DFT results

Within rVV10, triclinic C₅H₄P₂O₃Te₂ (P1̄, No. 2) is found to have a lowest optical phonon frequency at Γ (imaginary shown as negative) of -80.58 cm^-1.
Within DFT-r2SCAN, tetragonal lanthanum nickel copper silicide (La₂Ni₄CuSi₃) (P4̄m2, No. 115) (biaxially strained by -0.5% in the (110) plane) is found to have an electronic density of states near the Fermi level (within about 0.2 eV) of 0.642 states/eV per atom, a strain energy Es of 0.172 meV/atom and a half-trace of the in-plane stress tensor (compression negative) of -0.475 GPa.
tetragonal LaVO4 (I41/amd) was studied in HSE06+BSE (remark: doubtful), where its EB of the lowest-lying direct exciton equals 1.071 eV, its lowest optically allowed excitonic transition energy equals 3.955 eV and its n_BSE(589 nm) equals 2.113.
Within PET-OMat-S (machine-learned potential), orthorhombic AlGaSSe₂ (Imm2, No. 44) is found to have a cell volume per atom of 28 A^3/atom.
monoclinic zirconium molybdenum tin selenide (ZrMo₂SnSe₈) (P2/m, No. 10) (2 GPa) was studied in r2SCAN+rVV10, where its largest Mo–ligand distance in the first coordination shell equals 2.585 Å and its volumetric strain equals -4.639 %.
Within PET-OMat-S (machine-learned potential), Z-phase TaCrN (P4/nmm, No. 129) is found to have an elastic modulus C44 of 119.2 GPa, a Poisson's ratio (Hill) of 0.274, a polycrystalline longitudinal sound velocity of 6.531 km/s, a polycrystalline transverse sound velocity of 3.644 km/s and a Debye temperature (elastic) of 539.3 K.
orthorhombic La-Ir-Pd compound La₂Ir₃Pd₄ (Fmmm, No. 69) was studied in DFT-r2SCAN, where its calculated band gap equals 0.0 eV.
monoclinic Pt₃S₃TeSe₂ (Cm, No. 8) (biaxially strained by -1.6% in the (001) plane) was studied in HSEsol, where its calculated band gap equals 0.0 eV.